When anatase (TiO2)_8 containing 4 substitutional Te at Ti positions (single SQS, zero stress, space group P1) is calculated with r2SCAN+rVV10 (remark: not checked against measurements; the anatase cell is partly reconstructed; functionals give different forms of the anatase cell), the mean Te–X distance (X = bonded atom) is 1.930 Å, the shortest Te bond length is 1.859 Å, the effective number of nearest neighbors around Te is 3.3, the Δr_max(Te) from the ideal site is 1.11 Å, the mean Ti–X distance (X = bonded atom) is 1.916 Å and the shortest Ti bond length is 1.765 Å.